First-principles data

* La5Ni6Al11 in Cmmm: r²SCAN unscreened plasma energy of free electrons 2.30 eV, least unscreened plasma energy over polarisations 1.51 eV, lowest plasmon 13.85 eV, plasmonic quality −ε1/ε2 at 633 nm 0.08, sunlight absorbed by an opaque piece 40 %, daylight through a 10 nm film 19 %
* hexagonal Mn3Ge in P63/mmc: r²SCAN unscreened plasma energy of free electrons 3.04 eV, lowest plasmon 16.94 eV, sunlight absorbed by an opaque piece 45 %, daylight through a 10 nm film 25 %, mean interband ε2 from 800 to 2500 nm 37